crystal	symmetry	theory	net spin moment [Bohr magnetons per atom]
Sr2CdZn3O6	P1	DFT-r2SCAN	0.00
CaZrS2	R-3m	DFT-r2SCAN	0.00
NaReN2	P21/m	DFT-r2SCAN	0.00
cubic perovskite BaNbO3	Pm-3m	r²SCANh	0.00
B3AsP2	R3m	DFT-r2SCAN	0.00
Ge2Te3I4	P-3m1	r²SCAN+D4	0.00
ThPtGa	P-62m	DFT-PBEsol	0.00
MgTi5Sb2O16	Cmmm	DFT-r2SCAN	0.00
LaRh6Si4	P-6m2	DFT-r2SCAN	0.00
ZrSnO4	Pmmm	r²SCAN+rVV10	0.00
Zr10Au3Al3	Fmm2	DFT (LDA)	0.00
Rb2AgNbS4	Fddd	r²SCAN+rVV10	0.00